Calculated properties

Crystal	Symmetry	System	Theory	Remark	Result
Al₇As₃Sb₄	R3m	neutral antimony monovacancy (site 3 of 4), 42-atom host supercell	DFT (r2SCAN)	-	avg. 1NN radial relaxation around the defect (+ outward, − inward) -0.454 angstrom; maximum host-atom displacement 0.681 angstrom
CdHg₂Zn₃Te₆	Cm	neutral mercury monovacancy (site 2 of 2), 36-atom cell, chemical potentials of the pure elements	r²SCAN+D3(BJ)-ATM+SOC	doubtful: it includes the strain energy of another functional's geometry	formation energy 1.79 eV
HfTaNb₂C₄	R3m	(112̄0) surface plane, 7.9 Å thick	DFT (r2SCAN)	-	mean distance to the closest neighbouring atom 2.145 angstrom; geometric slab thickness excluding atomic radii 6.341 angstrom; minimum distance between any two atoms 2.076 angstrom
La₃CrAlS₇	P6₃	-	DFT (PBEsol)	doubtful: the moment doesn't fit the electron count, so bands are partly filled on this k-mesh	maximum local spin moment 3.112 μB
BaPtIn3	P4/nmm	neutral In vacancy (next to 4 Pt), 30-atom cell, from the pure elements	hybrid DFT (HSE06)	doubtful: it includes the strain energy of another functional's geometry	formation energy 2.21 eV
B19 TiPt	Pmma	(110) surface, 8.2 Å film	DFT (PBEsol)	-	surface energy γ 2.23 J/m^2
TiGe₂	P6₂22	-	DFT (r2SCAN)	-	formation energy per atom -0.39 eV atom⁻¹
Fe₇Ni₃	C2/m	(100) surface plane, 18.8 Å thick	hybrid DFT (HSE06)	-	vacuum work function 4.22 eV
Zr₅Fe₄Rh	P4/mmm	(110) surface plane, 8.9 Å thick	DFT (r2SCAN)	-	magnetization M 0.40 μB/atom
Ba₂Zn₃In₂	C2/m	neutral zinc self-interstitial, 28-atom host supercell	vdW-DF2	-	DOS near EF (about ±0.4 eV) 0.671 states/eV per atom
K3BP2	C2/c	-	DFT (r2SCAN)	-	computed width of the largest electronic gap close to EF 2.043 eV; computed electronic gap between occupied and empty levels 2.043 eV
SrCu₂Si₂	I4/mmm	(100) surface plane, 4.1 Å thick	DFT (r2SCAN)	-	mean distance to the closest neighbouring atom 2.471 angstrom; geometric slab thickness excluding atomic radii 2.481 angstrom; minimum distance between any two atoms 2.341 angstrom
Pt₄Pd₅Zn	Pmmm	(110) surface plane, 4.5 Å thick	DFT (PBEsol)	-	DOS near EF (about ±0.2 eV) 1.665 states/eV per atom
ordered MoSe₀.₅Te₁.₅	C2/m	2D form, 2L	DFT (LDA)	-	electron affinity χ 4.32 eV
ordered Ga₀.₂Al₀.₈N	I4/m	(110) surface plane, 18.3 Å thick	hybrid DFT (HSE06)	-	surface energy γ 2.31 J/m^2
MnFe₂CoPt₂	P4mm	-	DFT (PBEsol)	doubtful	mean atomic volume 12.3 Å³ per atom
hexagonal BaTiO₃	P6₃/mmc	substitutional scandium on the barium site (site 1 of 2), 1 out of 6	DFT (PBEsol)	doubtful: the result may have an error that comes from the set-up or the analysis	⟨d⟩ from the doped site to its 12 NNs 2.733 angstrom
Fe₂Co₄PdPt₅	Cm	-	DFT (PBEsol)	doubtful: the cell and its end members may not have kept one structure	formation energy referenced to the P3m1 phases of FeCo₂Pd₃ and FeCo₂Pt₃ -7.778 meV per atom
TiMoSi	Pnma	substitutional vanadium on the molybdenum site, 1 out of 8	r²SCAN+D3(BJ)-ATM+SOC	-	DOS near EF (about ±0.4 eV) 0.441 states/eV per atom
SrAg2Zn	R3m	(11-20) surface, 4.5 Å film	MS-B86bl	-	vacuum work function 3.32 eV
ordered Mg₀.₅Zn₀.₅S₀.₅Se₀.₅	P6₃mc	(101̄0) surface plane, 10.4 Å thick	AM05	-	computed lowest direct band-gap energy E_dir 2.153 eV
Ti₃B₄	Immm	substitutional iron on the titanium site (12-fold site), 16.7% Fe doping	hybrid DFT (HSE06)	-	DOS near EF (about ±0.4 eV) 0.260 states/eV per atom; spin polarisation in the vicinity of the Fermi level 1.26 %; total spin moment ms of the cell 3.571 μB; maximum local spin moment 3.362 μB
3R-CuInO₂	-	substitutional silicon on the oxygen site, 1 out of 26	DFT (LDA)	-	total spin moment ms of the cell 2 μB; maximum local spin moment 0.695 μB
Ac₂S₂Te	P3̄m1	-	PET-MAD-S 1.6+D3(BJ) (machine-learned potential)	-	C44 28.72 GPa; polycrystalline Poisson's ratio ν (Hill average) 0.330; longitudinal sound speed in the polycrystalline material 3.311 km s⁻¹; S-wave velocity of the polycrystalline material 1.668 km s⁻¹; Debye characteristic temperature from elastic data 174.9 K
Cu₃Al	P3m1	(112̄0) surface plane, 5.3 Å thick	r²SCAN+D4	-	DOS near EF (about ±0.2 eV) 0.382 states/eV per atom
Y₅InTe₄	I4/m	(100) surface plane, 9.6 Å thick	DFT (PBEsol)	-	vacuum work function 3.19 eV
RuRh3	P63/mmc	(0001) surface, 6.5 Å film	PET-OMat-S (machine-learned potential)	-	surface energy γ 2.16 J/m^2
Nb₃GaC	Cmcm	substitutional titanium on the niobium site (14-fold site), 1 out of 18	DFT (r2SCAN)	-	DOS near EF (about ±0.4 eV) 0.432 states/eV per atom
ZrInTe	I4/mmm	(100) surface plane, 4.0 Å thick	HSE12s	-	DOS near EF (about ±0.2 eV) 0.908 states/eV per atom
Ir₂Si	Fm3̄m	(311) surface plane, 11.8 Å thick	r²SCAN+SOC	-	DOS near EF (about ±0.2 eV) 0.793 states/eV per atom
Zr₃CoAl₃Sn₂	P6̄2m	-	DFT (PBEsol)	-	mean atomic volume 18.5 Å³ per atom
Ca2ScSbO6	Fm-3m	-	PET-MAD-S 1.6 (machine-learned potential)	-	C11 328.7 GPa; C12 73.61 GPa; C44 -50.45 GPa; maximum phonon frequency at Γ (simulation cell) 868.9 cm^-1